First-principles data

GGA-PBEsol run on orthorhombic Ba2SnBi2 (space group Immm, #71), (001)-oriented surface, t_film = 5.1 Å finished: work function = 1.86 eV